First-principles data

r2SCAN+rVV10 run on free-standing HfO2 slab (parent phase: polar orthorhombic Pca21, orientation: (101), cation layers: 8), polar axis c, with 4 H2O taken up on each face and 1 × (H⁺ taken off on the positive face and H⁺ added on the negative face) per 36 Å² cell (remark: not checked against measurements) finished: specific surface energy (mean of both faces, relative to the crystal and free H2O at 0 K) = -0.50 J m⁻², E_rel w.r.t. monoclinic P21/c bulk and H2O(g) at 0 K = -97.1 meV per cation, bulk energy of the parent phase with respect to monoclinic P21/c bulk = 44.8 meV per cation, reaction energy per cell of the bare film taking up H2O (negative when exothermic) = -13.037 eV
HSE06 on r2SCAN+rVV10 geometries run on t-ZrO2 (112) slab in vacuum (P42/nmc, 8 cation layers), indexed on a 3.6 × 3.6 × 5.2 Å cell, with 3 × (O replaced by NH) on each face per 37 Å² cell (remark: not checked against measurements) finished: specific surface energy (mean of both faces, relative to the crystal and free NH3 and H2O at 0 K) = 2.65 J m⁻², relative energy ΔE with the bulk m-phase (P21/c) and isolated NH3 and H2O at 0 K as reference states = 859.5 meV per cation, bulk energy of the parent phase with respect to monoclinic P21/c bulk = 95.3 meV per cation, reaction energy ΔE per replacement of O with NH on the pristine film, consuming NH3 and releasing H2O (negative if favourable) = 0.805 eV
r2SCAN+rVV10 run on vacuum-separated Hf0.5Zr0.5O2 (-111) slab containing 6 cation layers and constructed from the monoclinic structure (space group P21/c), Hf and Zr in alternate planes, 2×1 cell, bare (remark: not checked against measurements) finished: specific surface energy (mean of both faces) = 1.43 J m⁻², energy with respect to the bulk monoclinic (P21/c) phase = 326.8 meV per cation, magnitude of the vacuum-level offset between the two faces = 0.01 eV
one-shot HSE06 on r2SCAN+rVV10 orbitals and geometries run on unsupported w-ZnO(10-10) film (P6_3mc, 6 cation layers), at +2% biaxial strain, bare (remark: not checked against measurements) finished: specific surface energy (mean of both faces, relative to the equally strained crystal) = 0.91 J m⁻², energy relative to the bulk wurtzite (P63mc) phase without strain = 172.9 meV per cation, energy of the equally strained crystal that it was cut from relative to the bulk wurtzite (P63mc) phase without strain = 6.8 meV per cation
r2SCAN+rVV10//rev-vdW-DF2 run on elemental ruthenium (Ru) (space group P63/mmc), (10-15) slab, outer planes as cut: Ru/Ru/Ru/Ru at depths of 0.0/0.1/0.8/0.9 Å (remark: not checked against measurements) finished: specific surface energy = 3.63 J m⁻²
LDA on r2SCAN+rVV10 geometries run on unsupported (0001) slab of corundum-type α-Ga2O3 (space group R-3c) containing 4 cation layers, indexed on a 5.0 × 5.0 × 13.4 Å cell, bare (remark: not checked against measurements) finished: specific surface energy (mean of both faces) = 1.30 J m⁻², energy relative to the bulk β (C2/m) phase = 430.0 meV per cation, energy of the crystal that it was cut from relative to the bulk β (C2/m) phase = -6.1 meV per cation, magnitude of the vacuum-level offset between the two faces = 0.00 eV
RPBE//rev-vdW-DF2 run on vanadium trialuminide (VAl3) (space group I4/mmm), (213) slab, outer planes as cut: Al/V/Al/Al at depths of 0.0/0.4/0.7/1.1 Å, axes: 3.8 × 3.8 × 8.3 Å (remark: not checked against measurements) finished: specific surface energy (at mid-range chemical potentials) = 1.73 J m⁻²
rev-vdW-DF2 run on nickel monosilicide (NiSi) (space group Pnma), (111) slab, outer planes as cut: Ni/Si/Si/Ni at depths of 0.0/0.1/0.2/0.3 Å, axes: 5.2 × 3.4 × 5.6 Å (remark: not checked against measurements) finished: specific surface energy = 2.09 J m⁻²
one-shot HSE06 on r2SCAN+rVV10 orbitals and geometries run on free-standing brookite TiO2 nanosheet with (001) faces and 6 cation layers, indexed on a 9.2 × 5.4 × 5.1 Å cell, with 2 × (O added as a peroxide) on each face per 50 Å² cell (remark: not checked against measurements) finished: specific surface energy (mean of both faces, relative to the crystal and free O2 at 0 K) = 1.50 J m⁻², ΔE_rxn for bare film + O2 → surface peroxide, per O added (negative if exothermic) = 0.871 eV, shift in bulk-based ionization potential from the bare-slab value (averaged over both surfaces) = 0.23 eV
LDA on rescaled PBEsol geometries run on molybdenum (Mo) (space group Im-3m), (211) slab, unreconstructed (remark: not checked against measurements) finished: specific surface energy = 3.38 J m⁻² [experimental value: Mo (bcc, Im-3m): mean surface energy = 2.2 J/m²]
RPBE//rev-vdW-DF2 run on (10-11)-oriented WAl5 surface (space group P6322), outer planes as cut: W/Al/W/Al at depths of 0.0/0.3/0.6/0.9 Å (remark: not checked against measurements) finished: specific surface energy (at mid-range chemical potentials) = 2.57 J m⁻²
optB88-vdW//rev-vdW-DF2 run on cobalt monosilicide (CoSi) (space group P213), (301) slab, outer planes as cut: Si/Si/Co/Co at depths of 0.0/0.1/0.4/0.6 Å (remark: not checked against measurements) finished: specific surface energy = 2.38 J m⁻²